formula; symmetry; case; theory; remark; result
Ta3Nb3C2N4; Pmm2; 1 + 1 superlattice; PET-OMat-S (machine-learned potential); -; E_form -0.91 eV/atom
Ga2SeS; -; two-dimensional crystal; PBE+D3(BJ); doubtful; E_vac − E_CBM 3.66 eV